Calculated properties

Q: What does transition-state theory on HSE06-D3(BJ)//r2SCAN+rVV10 give for the reaction Ru(tmm)(CO)3 → Ru(tmm)(CO)2* + CO (Ru(tmm)(CO)3 = tricarbonyl(trimethylenemethane)ruthenium) at a full inhibitor layer of butanoic acid (bound by nPrCOOH + NH2* → C4H7O2* + NH3; 4.3 per nm²), less one molecule per cell, on a-Si3N4 surface bearing 4.3 NH2 groups and 4.3 NH groups per nm² (1.16 nm² cell, gas at 10 Pa) (remark: not checked against measurements; its edge-sharing tetrahedra may be unusually reactive; one patch of a glass that a learned potential made; the slab has a lower form; with estimated vibrations)?
A: The log10 of the net rate per site in s⁻¹ at 150 °C, ignoring competing reactions is -20.8, the log10 of the net rate per site in s⁻¹ at 250 °C, ignoring competing reactions is -16.9 and the log10 of the net rate per site in s⁻¹ at 350 °C, ignoring competing reactions is -14.2.

Q: What does transition-state theory on HSE06-D3(BJ)//r2SCAN+rVV10 give for the reaction Mo(CO)6 → Mo(CO)5* + CO at a full inhibitor layer of methanethiol (bound by MeSH + OH* → CH3S* + H2O; 4.5 per nm²) on a-Al2O3 slab with 7.2 surface OH per nm² (1.11 nm² cell, gas at 10 Pa) (remark: not checked against measurements; from a constrained structure, not a true saddle; one patch of a glass that a learned potential made; the slab has a lower form; with estimated vibrations)?
A: The log10 of the net rate per site in s⁻¹ at 150 °C, ignoring competing reactions is -26.4, the log10 of the net rate per site in s⁻¹ at 250 °C, ignoring competing reactions is -21.3 and the log10 of the net rate per site in s⁻¹ at 350 °C, ignoring competing reactions is -17.8.

Task: estimate the transition-state theory on rev-vdW-DF2//r2SCAN+rVV10 result for the reaction Ru(dmbd)(CO)3 → Ru(dmbd)(CO)2* + CO* (Ru(dmbd)(CO)3 = tricarbonyl(2,3-dimethylbutadiene)ruthenium) at a full inhibitor layer of butanal (bound by butanal → C4H7O* + ½ H2; 3.8 per nm²) on bare Ru(0001) (1.57 nm² cell, gas at 10 Pa) (remark: not checked against measurements; an unconfirmed saddle; the inhibitors move aside, over an unknown barrier; the product can fall back, so it assumes a further step that takes 1 s; the top may be a constrained point on the way into the layer; with estimated vibrations).
Answer: log10 of the net rate per site in s⁻¹ at 150 °C, ignoring competing reactions -13.8, log10 of the net rate per site in s⁻¹ at 250 °C, ignoring competing reactions -11.7 and log10 of the net rate per site in s⁻¹ at 350 °C, ignoring competing reactions -11.1

Q: What does transition-state theory on optB88-vdW//r2SCAN+rVV10 give for the reaction CHO2* + H2O → HCOOH + OH* at a full inhibitor layer of HCOOH (bound by HCOOH → CHO2* + ½ H2; 6.7 per nm²) on bare Cu(111) (1.48 nm² cell, gas at 10 Pa) (remark: r2SCAN+rVV10 missed its lab check on layers' densities and losses; includes a rearrangement of the surface)?
A: The log10 of the net rate per site in s⁻¹ at 150 °C, ignoring competing reactions is 2.9, the log10 of the net rate per site in s⁻¹ at 250 °C, ignoring competing reactions is 2.8, the log10 of the net rate per site in s⁻¹ at 350 °C, ignoring competing reactions is 2.5 and the log10 of the net rate per site in s⁻¹ at 450 °C, ignoring competing reactions is 2.3.

Q: What does transition-state theory on rev-vdW-DF2//r2SCAN+rVV10 give for the reaction [C4H11O3P]* + Ru(tmm)(CO)3 → [C4H11O3P]Ru(tmm)(CO)2* + CO (Ru(tmm)(CO)3 = tricarbonyl(trimethylenemethane)ruthenium) at a full inhibitor layer of butylphosphonic acid (bound by BuPO3H2 + OH* → PC4H10O3* + H2O; 4.5 per nm²) on hydroxylated monoclinic ZrO2(-111), with 4.5 bridging OH per nm² (1.33 nm² cell, gas at 10 Pa) (remark: not checked against measurements; an unconfirmed saddle; the reference layer relaxed to a lower form; the separated products may be too high; with estimated vibrations)?
A: The log10 of the net rate per site in s⁻¹ at 150 °C, ignoring competing reactions is -24.5, the log10 of the net rate per site in s⁻¹ at 250 °C, ignoring competing reactions is -19.7 and the log10 of the net rate per site in s⁻¹ at 350 °C, ignoring competing reactions is -16.5.

Q: What does transition-state theory on optB88-vdW//r2SCAN+rVV10 give for the reaction Ru(tmm)(CO)3 → C7H5O3Ru* + H* (by C-H scission; Ru(tmm)(CO)3 = tricarbonyl(trimethylenemethane)ruthenium) at a full inhibitor layer of butanethiol (bound by BuSH → C4H9* + S* + ½ H2; 2.7 per nm²) on bare tungsten(110) (1.48 nm² cell, gas at 10 Pa) (remark: not checked against measurements; an unconfirmed saddle; assumes that the H is carried off; the inhibitors move aside, over an unknown barrier; with estimated vibrations)?
A: The log10 of the net rate per site in s⁻¹ at 150 °C, ignoring competing reactions is -5.7, the log10 of the net rate per site in s⁻¹ at 250 °C, ignoring competing reactions is -5.3 and the log10 of the net rate per site in s⁻¹ at 350 °C, ignoring competing reactions is -4.9.

Q: What does transition-state theory on rev-vdW-DF2//r2SCAN+rVV10 give for the reaction [C6H5O]* + MoO2Cl2 → Cl* + [C6H5O]MoO2Cl* at a full inhibitor layer of phenol (bound by phenol → C6H5O* + ½ H2; 2.6 per nm²) on bare molybdenum(110) (1.54 nm² cell, gas at 10 Pa) (remark: not checked against measurements; from a constrained structure, not a true saddle; the product can fall back, so it assumes a further step that takes 1 s; the top may be a constrained point on the way into the layer; with estimated vibrations)?
A: The log10 of the net rate per site in s⁻¹ at 250 °C, ignoring competing reactions is -15.9, the log10 of the net rate per site in s⁻¹ at 400 °C, ignoring competing reactions is -15.5 and the log10 of the net rate per site in s⁻¹ at 550 °C, ignoring competing reactions is -15.3.

Q: What does transition-state theory on rev-vdW-DF2//r2SCAN+rVV10 give for the reaction Si-H* + SiMe3(NMe2) → Si-NMe2* + SiHMe3 (SiMe3(NMe2) = (dimethylamino)trimethylsilane) on Si0.5Ge0.5(100)-(2×1), with one H on each dimer atom (1.22 nm² cell, gas at 10 Pa) (remark: this method missed its lab check on sticking probabilities; one random arrangement of the alloy; with estimated vibrations)?
A: The log10 of the net rate per site in s⁻¹ at 150 °C, ignoring competing reactions is -13.2, the log10 of the net rate per site in s⁻¹ at 250 °C, ignoring competing reactions is -11.0, the log10 of the net rate per site in s⁻¹ at 350 °C, ignoring competing reactions is -9.5 and the log10 of the net rate per site in s⁻¹ at 450 °C, ignoring competing reactions is -8.4.